{"formula": "HgZn3SeTe3", "sg": "R3m", "case": "at 1 GPa", "xc": "GW (G₀W₀@r2SCAN)", "calculated Eg (direct) [eV]": 0.764}
{"formula": "ZnAg₂GeTe₄", "sg": "I4̄", "case": "under +2.4% shear between [100] and [001]", "xc": "GGA-PBEsol", "wavenumber of the lowest-lying optical phonon at the Brillouin zone centre (negative if imaginary) [1/cm]": 28.40}
{"formula": "AuV₄SiC₂", "sg": "P6̄m2", "xc": "PBEsol+DMFT", "largest lasting magnetic moment of any d shell in the paramagnetic regime [μB]": 0.214, "largest instantaneous d-electron local moment [μB]": 1.801, "m*/m_band": 1.204}
{"formula": "NbTaHfC₂", "sg": "Imm2", "case": "(001) biaxial strain, ε∥ = +2%, ε⊥ = 0", "xc": "HSE", "calculated electronic band gap [eV]": 0.00}